{"compound": "SiO₂(101) surface (α-cristobalite) bearing 4.9 OH/nm² as single silanols", "system": "reaction O-Mn(EtCp)* + H2O + H2O → O-Mn(OH)* + EtCpH + H2O (co-reactant's ligand exchange; following O-H* + Mn(EtCp)2 → O-Mn(EtCp)* + EtCpH; the grafted Mn is bonded to one O and one OH of the surface), slab model with a 1.63 nm² lateral cell", "method": "transition-state theory on HSE06-D3(BJ)//r2SCAN+rVV10", "remark": "r2SCAN+rVV10 missed its lab check on barriers; the products lie above the transition state", "log10 of the rate constant of crossing the barrier in s⁻¹ (from the adsorbed state, 100 °C)": -1.7, "log10 of the rate constant of crossing the barrier in s⁻¹ (from the adsorbed state, 200 °C)": 1.2, "log10 of the rate constant of crossing the barrier in s⁻¹ (from the adsorbed state, 300 °C)": 3.1, "log10 of the rate constant of crossing the barrier in s⁻¹ (from the adsorbed state, 400 °C)": 4.4}
{"compound": "(0001) surface of β-Si₃N₄ terminated by NH₂ (6.0 nm⁻²) and NH (6.0 nm⁻²)", "system": "etch step (*N)ZrF3 + HF(g) → *NH + ZrF4(g) (HF breaking the last Zr-N back bond; once the site has reacted with 2 HF; Zr in place of the reacting Si atom; the site also has a dative bond to *NH2), simulation box with 1.50 nm² in-plane area", "method": "transition-state theory on r2SCAN+rVV10", "remark": "this method missed its lab check on barriers; the products lie above the transition state", "log10 of the rate constant of crossing the barrier in s⁻¹ (from the adsorbed state, 25 °C)": -4.9, "log10 of the rate constant of crossing the barrier in s⁻¹ (from the adsorbed state, 250 °C)": 2.6, "log10 of the rate constant of crossing the barrier in s⁻¹ (from the adsorbed state, 600 °C)": 6.6}